Within r²SCAN, the (0 1 1) surface plane of MgPt3O4 in Cmmm is found to have a surface energy σ of 1.58 J/m².

Within r2SCAN+rVV10, the (0 5 1) surface plane of Li5MgSbTe2 in Imm2 is found to have a surface energy σ of 0.41 J/m².

Within r²SCAN, the (1 0 0) surface plane of MnFeB in Ima2 is found to have a surface energy σ of 2.59 J/m².

The (0 1 0) surface plane of Sc2Zr2O7 in Amm2 was studied in r²SCAN, where its surface energy σ equals 1.05 J/m².